Relaxed structures from a DFT study of SiH3N(CH3)2 adsorbed on Si-terminated tetragonal MoSi2(112) precovered with 14.5 F per nm²

They can include metastable forms and reference structures, such as a clean host or a free molecule. Learned potentials proposed many of the starting structures, and made any amorphous part.

A slab (C2F18H9Mo24NSi61), relaxed in rev-vdW-DF2 with the first 48 atoms held:
115
Lattice="12.8556 0 0 -3.222 9.6417 0 0 0 27.5" pbc="T T F"
Si 3.178 3.18 6
Si 9.606 3.18 6
Si -0.039 6.394 6
Si 6.389 6.394 6
Si 3.172 9.608 6
Si 9.6 9.608 6
Si 5.609 2.397 6.673
Si 12.036 2.397 6.673
Si 2.392 5.611 6.673
Si 8.82 5.611 6.673
Si -0.825 8.825 6.673
Si 5.603 8.825 6.673
Mo 1.581 1.583 7.321
Mo 8.009 1.583 7.321
Mo 4.793 4.797 7.321
Mo 11.22 4.797 7.321
Mo 1.576 8.011 7.321
Mo 8.004 8.011 7.321
Si 3.982 0.769 7.968
Si 10.41 0.769 7.968
Si 0.765 3.983 7.968
Si 7.193 3.983 7.968
Si 3.977 7.197 7.968
Si 10.404 7.197 7.968
Si 3.196 3.199 8.641
Si 9.624 3.199 8.641
Si -0.02 6.413 8.641
Si 6.407 6.413 8.641
Si 3.191 9.627 8.641
Si 9.619 9.627 8.641
Mo 5.597 2.385 9.289
Mo 12.024 2.385 9.289
Mo 2.38 5.599 9.289
Mo 8.808 5.599 9.289
Mo -0.836 8.813 9.289
Mo 5.591 8.813 9.289
Si 1.57 1.571 9.937
Si 7.997 1.571 9.937
Si 4.781 4.785 9.937
Si 11.209 4.785 9.937
Si 1.564 7.999 9.937
Si 7.992 7.999 9.937
Si 4 0.787 10.609
Si 10.428 0.787 10.609
Si 0.784 4.001 10.609
Si 7.212 4.001 10.609
Si 3.995 7.215 10.609
Si 10.423 7.215 10.609
Mo 3.183 3.19 11.241
Mo 9.613 3.17 11.218
Mo -0.041 6.404 11.249
Mo 6.388 6.384 11.217
Mo 9.59 9.6 11.238
Mo 3.187 9.62 11.252
Si 5.61 2.375 11.906
Si 5.557 8.81 11.876
Si 12 2.338 12.044
Si 8.821 5.511 12.008
Si 2.351 5.636 11.989
Si -0.898 8.798 12.057
Si 8.024 1.579 12.448
Si 1.617 1.626 12.51
Si 11.228 4.793 12.453
Si 7.99 7.944 12.453
Si 1.591 8.04 12.496
Si 4.762 4.775 12.697
Mo 4.041 0.82 13.132
Mo 4.038 7.244 13.138
Mo 10.386 0.759 13.225
Mo 7.217 3.964 13.232
Mo 0.813 4.081 13.213
Mo 10.395 7.242 13.291
Si 6.407 6.388 13.714
Si 3.112 3.144 13.787
Si 2.909 9.355 14.034
Si -0.644 5.873 14.314
Si 8.816 2.449 14.502
Si 5.389 2.756 14.514
Si 5.767 8.684 14.496
Si 8.705 8.893 14.472
F -0.038 2.901 15.019
F 0.065 9.423 15.018
Si 11.393 2.028 15.062
Si 1.924 5.437 15.05
F 3.423 6.18 15.077
Si -1.447 8.695 15.08
F 9.258 6.051 15.155
F 0.994 0.499 15.339
F 10.392 3.409 15.315
Si 7.929 5.069 15.445
F 1.133 6.886 15.356
F 2.97 9.482 15.656
F 8.349 1.821 15.913
F -0.953 5.465 15.852
F 8.518 8.49 16.021
F 5.298 2.7 16.129
F 5.638 8.61 16.091
F 6.868 6.032 16.224
F 1.947 4.753 16.496
F 11.468 1.544 16.582
F -1.375 8.128 16.573
F 8.446 4.278 16.738
H 2.438 2.045 16.816
H 0.318 3.172 17.84
H 3.297 0.865 17.854
C 2.711 1.793 17.862
H 3.353 2.615 18.226
H 9.53 9.158 18.54
N 1.533 1.658 18.69
C 0.731 2.859 18.816
H 1.346 3.696 19.193
Si 0.978 0.14 19.359
H -1.064 8.881 19.435
H -0.106 2.695 19.507
H 0.423 0.442 20.71

A slab (C2F18H9Mo24NSi61), relaxed in rev-vdW-DF2 with the first 48 atoms held:
115
Lattice="12.8556 0 0 -3.222 9.6417 0 0 0 27.5" pbc="T T F"
Si 3.178 3.18 6
Si 9.606 3.18 6
Si -0.039 6.394 6
Si 6.389 6.394 6
Si 3.172 9.608 6
Si 9.6 9.608 6
Si 5.609 2.397 6.673
Si 12.036 2.397 6.673
Si 2.392 5.611 6.673
Si 8.82 5.611 6.673
Si -0.825 8.825 6.673
Si 5.603 8.825 6.673
Mo 1.581 1.583 7.321
Mo 8.009 1.583 7.321
Mo 4.793 4.797 7.321
Mo 11.22 4.797 7.321
Mo 1.576 8.011 7.321
Mo 8.004 8.011 7.321
Si 3.982 0.769 7.968
Si 10.41 0.769 7.968
Si 0.765 3.983 7.968
Si 7.193 3.983 7.968
Si 3.977 7.197 7.968
Si 10.404 7.197 7.968
Si 3.196 3.199 8.641
Si 9.624 3.199 8.641
Si -0.02 6.413 8.641
Si 6.407 6.413 8.641
Si 3.191 9.627 8.641
Si 9.619 9.627 8.641
Mo 5.597 2.385 9.289
Mo 12.024 2.385 9.289
Mo 2.38 5.599 9.289
Mo 8.808 5.599 9.289
Mo -0.836 8.813 9.289
Mo 5.591 8.813 9.289
Si 1.57 1.571 9.937
Si 7.997 1.571 9.937
Si 4.781 4.785 9.937
Si 11.209 4.785 9.937
Si 1.564 7.999 9.937
Si 7.992 7.999 9.937
Si 4 0.787 10.609
Si 10.428 0.787 10.609
Si 0.784 4.001 10.609
Si 7.212 4.001 10.609
Si 3.995 7.215 10.609
Si 10.423 7.215 10.609
Mo 3.193 3.185 11.241
Mo 9.595 3.177 11.236
Mo -0.031 6.414 11.233
Mo 6.383 6.38 11.225
Mo 3.185 9.606 11.221
Mo 9.59 9.61 11.245
Si 5.603 2.33 11.886
Si 2.327 5.627 11.901
Si 5.586 8.746 11.896
Si 11.976 2.372 12.044
Si -0.886 8.815 12.043
Si 8.773 5.539 12.056
Si 7.999 1.572 12.426
Si 8.027 7.986 12.435
Si 1.622 1.633 12.52
Si 4.79 4.769 12.487
Si -1.598 4.86 12.498
Si 1.614 8.054 12.496
Mo 4.065 0.803 13.15
Mo 10.361 0.767 13.249
Mo 0.809 4.056 13.152
Mo 4.026 7.184 13.19
Mo 7.167 3.941 13.254
Mo 10.421 7.269 13.263
Si 3.139 3.141 13.806
Si 2.81 9.218 14.242
Si -0.366 6.021 14.347
Si 8.816 9.02 14.422
Si 8.749 2.427 14.515
Si 5.485 2.538 14.509
Si 2.538 5.529 14.513
Si 5.484 8.88 14.46
Si 5.593 5.766 14.566
F 0.732 7.156 14.947
F -0.065 2.957 14.99
F 9.536 6.093 15.042
F -0.009 9.605 15.044
Si 11.35 2.107 15.073
Si 8.138 5.198 15.107
Si -1.431 8.712 15.065
F 0.897 0.506 15.253
F 10.374 3.485 15.34
F 7.136 6.623 15.358
F -0.828 5.468 15.801
F 2.623 9.127 15.851
F 8.346 1.95 16.005
F 8.613 8.59 15.966
F 5.425 2.4 16.113
F 5.167 5.29 16.053
F 2.422 5.426 16.118
F 5.548 8.735 16.061
H 2.409 2.506 16.37
F 11.453 1.624 16.591
F 8.198 4.731 16.627
F -1.385 8.211 16.578
C 2.709 2.399 17.445
H 0.366 3.819 17.358
H 3.321 1.493 17.534
H 3.333 3.28 17.676
N 1.555 2.34 18.303
H 0.031 0.103 18.394
C 0.763 3.554 18.354
H 1.383 4.406 18.688
H -0.082 3.438 19.044
Si 1.062 0.882 19.14
H 2.289 0.06 19.319
H 0.483 1.314 20.443

A slab (C2F18H9Mo24NSi61), relaxed in rev-vdW-DF2 with the first 48 atoms held:
115
Lattice="12.8556 0 0 -3.222 9.6417 0 0 0 27.5" pbc="T T F"
Si 3.178 3.18 6
Si 9.606 3.18 6
Si -0.039 6.394 6
Si 6.389 6.394 6
Si 3.172 9.608 6
Si 9.6 9.608 6
Si 5.609 2.397 6.673
Si 12.036 2.397 6.673
Si 2.392 5.611 6.673
Si 8.82 5.611 6.673
Si -0.825 8.825 6.673
Si 5.603 8.825 6.673
Mo 1.581 1.583 7.321
Mo 8.009 1.583 7.321
Mo 4.793 4.797 7.321
Mo 11.22 4.797 7.321
Mo 1.576 8.011 7.321
Mo 8.004 8.011 7.321
Si 3.982 0.769 7.968
Si 10.41 0.769 7.968
Si 0.765 3.983 7.968
Si 7.193 3.983 7.968
Si 3.977 7.197 7.968
Si 10.404 7.197 7.968
Si 3.196 3.199 8.641
Si 9.624 3.199 8.641
Si -0.02 6.413 8.641
Si 6.407 6.413 8.641
Si 3.191 9.627 8.641
Si 9.619 9.627 8.641
Mo 5.597 2.385 9.289
Mo 12.024 2.385 9.289
Mo 2.38 5.599 9.289
Mo 8.808 5.599 9.289
Mo -0.836 8.813 9.289
Mo 5.591 8.813 9.289
Si 1.57 1.571 9.937
Si 7.997 1.571 9.937
Si 4.781 4.785 9.937
Si 11.209 4.785 9.937
Si 1.564 7.999 9.937
Si 7.992 7.999 9.937
Si 4 0.787 10.609
Si 10.428 0.787 10.609
Si 0.784 4.001 10.609
Si 7.212 4.001 10.609
Si 3.995 7.215 10.609
Si 10.423 7.215 10.609
Mo 3.189 3.184 11.233
Mo 9.594 3.176 11.222
Mo 6.391 6.38 11.226
Mo 3.18 9.606 11.21
Mo 9.594 9.613 11.245
Mo -0.032 6.409 11.277
Si 5.561 2.357 11.893
Si 2.365 5.595 11.903
Si 5.59 8.735 11.929
Si 11.965 2.373 12.036
Si -0.867 8.807 12.032
Si 8.756 5.531 12.066
Si 7.996 1.568 12.376
Si 8.016 8.004 12.436
Si 1.602 1.614 12.479
Si 4.82 4.773 12.47
Si 11.214 4.822 12.478
Si 1.648 8.076 12.526
Mo 4.051 0.822 13.155
Mo 10.354 0.788 13.25
Mo 0.833 4.067 13.175
Mo 4.013 7.157 13.165
Mo 7.166 3.908 13.259
Mo 10.414 7.274 13.263
Si 2.871 2.856 14.096
Si -0.361 6.083 14.132
Si 2.927 9.313 14.291
Si 8.752 9.017 14.442
Si 5.707 2.258 14.504
Si 2.402 5.714 14.501
Si 5.581 5.76 14.545
Si 5.351 9.014 14.482
Si 8.616 2.253 14.562
Si 11.337 2.211 15.04
F -0.017 2.978 14.989
F 9.53 6.095 15.049
F 0.807 7.079 14.956
Si -1.466 8.755 15.03
F 0.009 9.538 15.017
Si 8.139 5.168 15.105
F 0.922 0.536 15.288
F 7.114 6.595 15.34
F 10.539 3.627 15.38
F 2.761 2.738 15.716
H -0.791 5.51 15.775
F 2.529 8.999 15.841
F 5.142 5.216 16.003
F 8.607 8.571 15.988
F 5.564 2.289 16.106
F 2.432 5.501 16.099
F 5.545 8.751 16.063
F 8.452 2.008 16.151
F 11.458 1.593 16.512
F -1.396 8.183 16.529
F 8.215 4.741 16.64
Si -0.806 5.613 17.437
H 0.375 6.487 17.619
H 10.688 6.116 17.71
H 0.649 2.483 17.877
H 1.475 4.063 17.929
N -0.613 4.144 18.258
C 0.673 3.464 18.38
H 11.052 2.413 18.568
H 10.178 3.962 18.686
C 11.127 3.455 18.907
H 0.911 3.3 19.445
H 11.278 3.457 20

A slab (C2F18H9Mo24NSi61), relaxed in rev-vdW-DF2 with the first 48 atoms held:
115
Lattice="12.8556 0 0 -3.222 9.6417 0 0 0 27.5" pbc="T T F"
Si 3.178 3.18 6
Si 9.606 3.18 6
Si -0.039 6.394 6
Si 6.389 6.394 6
Si 3.172 9.608 6
Si 9.6 9.608 6
Si 5.609 2.397 6.673
Si 12.036 2.397 6.673
Si 2.392 5.611 6.673
Si 8.82 5.611 6.673
Si -0.825 8.825 6.673
Si 5.603 8.825 6.673
Mo 1.581 1.583 7.321
Mo 8.009 1.583 7.321
Mo 4.793 4.797 7.321
Mo 11.22 4.797 7.321
Mo 1.576 8.011 7.321
Mo 8.004 8.011 7.321
Si 3.982 0.769 7.968
Si 10.41 0.769 7.968
Si 0.765 3.983 7.968
Si 7.193 3.983 7.968
Si 3.977 7.197 7.968
Si 10.404 7.197 7.968
Si 3.196 3.199 8.641
Si 9.624 3.199 8.641
Si -0.02 6.413 8.641
Si 6.407 6.413 8.641
Si 3.191 9.627 8.641
Si 9.619 9.627 8.641
Mo 5.597 2.385 9.289
Mo 12.024 2.385 9.289
Mo 2.38 5.599 9.289
Mo 8.808 5.599 9.289
Mo -0.836 8.813 9.289
Mo 5.591 8.813 9.289
Si 1.57 1.571 9.937
Si 7.997 1.571 9.937
Si 4.781 4.785 9.937
Si 11.209 4.785 9.937
Si 1.564 7.999 9.937
Si 7.992 7.999 9.937
Si 4 0.787 10.609
Si 10.428 0.787 10.609
Si 0.784 4.001 10.609
Si 7.212 4.001 10.609
Si 3.995 7.215 10.609
Si 10.423 7.215 10.609
Mo 3.19 3.184 11.232
Mo 9.593 3.177 11.221
Mo 6.391 6.381 11.226
Mo 3.181 9.607 11.209
Mo 9.594 9.613 11.245
Mo -0.032 6.409 11.276
Si 5.559 2.356 11.896
Si 2.367 5.596 11.899
Si 5.592 8.737 11.931
Si 11.963 2.372 12.034
Si -0.867 8.806 12.033
Si 8.755 5.53 12.067
Si 7.998 1.57 12.371
Si 8.017 8.007 12.44
Si 1.602 1.613 12.478
Si 4.821 4.774 12.47
Si 11.216 4.822 12.48
Si 1.649 8.077 12.524
Mo 4.048 0.819 13.159
Mo 0.834 4.066 13.17
Mo 4.014 7.159 13.161
Mo 10.352 0.789 13.256
Mo 7.164 3.906 13.258
Mo 10.415 7.269 13.259
Si 2.867 2.852 14.1
Si -0.349 6.089 14.127
Si 2.925 9.312 14.297
Si 5.706 2.254 14.506
Si 2.397 5.716 14.483
Si 5.58 5.763 14.544
Si 5.348 9.015 14.485
Si 8.752 9.024 14.451
Si 8.601 2.242 14.566
F 0.842 7.087 14.938
F -0.011 2.948 14.964
Si -1.473 8.733 15.03
F -0.002 9.522 15.03
Si 11.328 2.218 15.057
Si 8.14 5.169 15.101
F 9.53 6.098 15.05
F 0.911 0.51 15.308
F 7.111 6.599 15.327
F 10.572 3.667 15.353
F 2.753 2.735 15.719
H -0.702 5.625 15.816
F 2.529 8.996 15.85
F 5.141 5.226 16.004
F 8.592 8.576 15.994
F 5.56 2.289 16.108
F 2.429 5.486 16.078
F 5.537 8.746 16.067
F 8.454 2.018 16.158
F -1.423 8.115 16.509
F 11.432 1.656 16.552
F 8.2 4.745 16.636
H -0.147 3.929 17.41
Si -0.747 5.281 17.434
H 10.654 5.415 17.669
H 1.879 5.069 18.425
H 2.172 6.827 18.39
N 0.128 6.255 18.512
H 0.096 8.371 18.711
C 1.54 6.033 18.82
H -1.48 7.564 18.934
C -0.403 7.474 19.115
H 1.675 6.035 19.915
H -0.228 7.443 20.204

A slab (F18Mo24Si60), relaxed in rev-vdW-DF2 with the first 48 atoms held:
102
Lattice="12.8556 0 0 -3.222 9.6417 0 0 0 27.5" pbc="T T F"
Si 3.178 3.18 6
Si 9.606 3.18 6
Si -0.039 6.394 6
Si 6.389 6.394 6
Si 3.172 9.608 6
Si 9.6 9.608 6
Si 5.609 2.397 6.673
Si 12.036 2.397 6.673
Si 2.392 5.611 6.673
Si 8.82 5.611 6.673
Si -0.825 8.825 6.673
Si 5.603 8.825 6.673
Mo 1.581 1.583 7.321
Mo 8.009 1.583 7.321
Mo 4.793 4.797 7.321
Mo 11.22 4.797 7.321
Mo 1.576 8.011 7.321
Mo 8.004 8.011 7.321
Si 3.982 0.769 7.968
Si 10.41 0.769 7.968
Si 0.765 3.983 7.968
Si 7.193 3.983 7.968
Si 3.977 7.197 7.968
Si 10.404 7.197 7.968
Si 3.196 3.199 8.641
Si 9.624 3.199 8.641
Si -0.02 6.413 8.641
Si 6.407 6.413 8.641
Si 3.191 9.627 8.641
Si 9.619 9.627 8.641
Mo 5.597 2.385 9.289
Mo 12.024 2.385 9.289
Mo 2.38 5.599 9.289
Mo 8.808 5.599 9.289
Mo -0.836 8.813 9.289
Mo 5.591 8.813 9.289
Si 1.57 1.571 9.937
Si 7.997 1.571 9.937
Si 4.781 4.785 9.937
Si 11.209 4.785 9.937
Si 1.564 7.999 9.937
Si 7.992 7.999 9.937
Si 4 0.787 10.609
Si 10.428 0.787 10.609
Si 0.784 4.001 10.609
Si 7.212 4.001 10.609
Si 3.995 7.215 10.609
Si 10.423 7.215 10.609
Mo 3.192 3.18 11.226
Mo 9.593 3.179 11.221
Mo 6.388 6.383 11.227
Mo 3.176 9.602 11.214
Mo 9.593 9.62 11.238
Mo -0.019 6.416 11.298
Si 5.56 2.349 11.898
Si 2.39 5.582 11.884
Si 5.596 8.735 11.94
Si 11.963 2.374 12.036
Si -0.885 8.829 12.026
Si 8.747 5.54 12.068
Si 7.998 1.568 12.379
Si 1.606 1.62 12.48
Si 4.832 4.764 12.472
Si 11.204 4.811 12.489
Si 8.019 8.031 12.457
Si 1.649 8.067 12.548
Mo 4.045 0.813 13.162
Mo 0.845 4.06 13.162
Mo 4.016 7.146 13.167
Mo 10.403 7.263 13.229
Mo 10.353 0.804 13.257
Mo 7.166 3.905 13.255
Si -0.249 6.211 13.877
Si 2.872 2.83 14.125
Si 2.901 9.29 14.312
Si 5.703 2.261 14.511
Si 2.495 5.596 14.476
Si 5.343 9.019 14.491
Si 8.786 9.074 14.475
Si 8.627 2.27 14.562
Si 5.605 5.764 14.552
F -0.002 2.987 14.971
F 9.541 6.103 15.03
F -0.051 9.526 15.037
Si 11.333 2.269 15.073
Si 8.163 5.168 15.105
Si -1.469 8.655 15.074
F 0.815 0.443 15.23
F 0.502 6.958 15.17
F 10.581 3.719 15.325
F 7.114 6.599 15.308
F 2.713 2.665 15.728
F 2.488 8.956 15.845
F 5.163 5.213 16.002
F 8.557 8.575 15.987
F 8.457 2.027 16.144
F 5.56 2.285 16.108
F 2.462 5.473 16.07
F 5.535 8.744 16.066
F 11.431 1.69 16.552
F 8.213 4.749 16.633
F -1.49 8.123 16.567
